DFT (PBE) run on ZnInAlS4 in R3m, No. 160 finished: cell parameter a = 3.953 Å, c = 32.50 Å